According to r2SCAN meta-GGA, FeGa₂Si (No. 194) ((0001) biaxial strain, ε = -1.2%) (remark: without LO-TO splitting) has a highest zone-center phonon of 407 cm-1.

According to DFT (PBEsol), AgZr₂Al (No. 123) (remark: without LO-TO splitting) has a highest zone-center phonon of 301 cm-1.

According to DFT (PBEsol), W₅Mo₄ (No. 12) (remark: without LO-TO splitting) has a highest zone-center phonon of 263 cm-1.

According to r2SCAN meta-GGA, BaRhSiO₆ (No. 149) (remark: without LO-TO splitting) has a highest zone-center phonon of 712 cm-1.